Computed values

Q: What does PBEsol + Boltzmann transport with a constant mean free path give for L12 TiIr3 in Pm-3m (r2SCAN structure) (remark: the same calculation in r2SCAN missed its lab check)?
A: The single-band carrier concentration at 295 K from the absolute value of the mean RH is 3.91 ×10²² cm⁻³ and the Hall mobility at 295 K divided by the mean free path in nm is 2.07 cm²/(V s).